Computed values

Task: estimate the LAK result for lanthanum tantalate (LaTaO4) (P-4m2) (with the lattice vectors of LuTaO4).
Answer: electron effective mass m* 0.80 mₑ

Q: What does PBEsol+D3(BJ) give for AlGa2PAs2 (I-4m2) (-3.6% (100) biaxial strain, out-of-plane dimension fixed)?
A: The electron effective mass m* is 0.33 mₑ.

Task: estimate the PBEsol result for germanium nitride (Ge3N4) (I-43d) (uniaxial [110] strain of +1.2%).
Answer: electron effective mass m* 0.21 mₑ

Task: estimate the PBE result for YIn5N6 (C2/m) (on the lattice of YSc5N6).
Answer: electron effective mass m* 0.12 mₑ

Q: What does r2SCAN give for TiZr2HfO8 (C222)?
A: The electron effective mass m* is 0.94 mₑ.

Task: estimate the vdW-DF-cx result for CuAgCl2 (P-4m2) (remark: doubtful: it relaxed to a cell whose proportions differ from the given one's by over 8%).
Answer: electron effective mass m* 0.27 mₑ

Task: estimate the PBEsol result for GaB4N5 (R3m) ((10-10) biaxial strain, ε = -1%).
Answer: electron effective mass m* 0.46 mₑ

Q: What does optB88-vdW give for ordered W0.5Mo0.5S2 (P-6m2) (+3% (0001) biaxial strain, out-of-plane dimension fixed)?
A: The electron effective mass m* is 0.62 mₑ.

Q: What does r2SCAN+rVV10 give for Zr2HfS3Se3 (P3m1)?
A: The electron effective mass m* is 0.61 mₑ.

Q: What does LDA give for olivine-type SnMg2S4 (uniaxial [010] strain of +1.2%)?
A: The electron effective mass m* is 0.24 mₑ.

Q: What does PBE give for MgZn3S2Te2 (P3m1)?
A: The electron effective mass m* is 0.13 mₑ.

Task: estimate the PBE+D3(BJ) result for elpasolite dipotassium sodium hexafluoroaluminate ((111) biaxial strain, ε = -1%).
Answer: electron effective mass m* 0.53 mₑ

Task: estimate the PBE result for InScO3 (R3c) (remark: doubtful).
Answer: electron effective mass m* 0.39 mₑ

Task: estimate the PBE+U result for PZT 50/50 (Pb2ZrTiO6) (Fm-3m).
Answer: electron effective mass m* 0.28 mₑ

Q: What does rVV10 give for Mo3WS3Te5 (Cm)?
A: The electron effective mass m* is 0.65 mₑ.

Task: estimate the r2SCAN result for a sheet of Ga5InTe6 (in-plane ε_xx = ε_yy = +1.2%).
Answer: electron effective mass m* 0.30 mₑ

Task: estimate the LDA result for HfSiC2 (P3m1) (-1.5% biaxial strain in the (11-20) plane).
Answer: electron effective mass m* 0.51 mₑ

Task: estimate the vdW-DF-cx result for Ni3Rb2S4 (Fmmm) (uniaxial [010] strain of -0.75%).
Answer: electron effective mass m* 1.13 mₑ

Task: estimate the r2SCAN result for TaCu3As2I2 (Cmm2) ((010) biaxial strain, ε = +0.75%).
Answer: electron effective mass m* 1.22 mₑ

Task: estimate the GLLB-SC result for Al2GaN3 (Cm) (uniaxial [100] strain of -2.4%).
Answer: electron effective mass m* 0.28 mₑ

Q: What does PBEsol give for GeWO5 (Pm)?
A: The electron effective mass m* is 0.66 mₑ.

Q: What does PBE give for Ge3SiO8 (C2/m)?
A: The electron effective mass m* is 0.27 mₑ.

Task: estimate the LDA result for ScTaO4 (I-4m2) (+3% uniaxial strain along [100]).
Answer: electron effective mass m* 0.48 mₑ

Q: What does PBE give for silver orthoborate (Ag3BO3) (R-3c) ((0001) biaxial strain, ε = -0.75%)?
A: The electron effective mass m* is 0.59 mₑ.